{"compound": "gaseous SiPhF2", "system": "name: difluoro(phenyl)silicon", "method": "ωB97X-D3(BJ)", "q_Hirshfeld(Si) [e]": 0.43, "Hirshfeld charge on the phenyl ligand [e]": -0.03, "q_Hirshfeld per F atom [e]": -0.20, "Hirshfeld spin population on the Si atom": 0.73, "Hirshfeld spin population on the phenyl ligand": 0.14, "Hirshfeld spin population on each F atom": 0.06}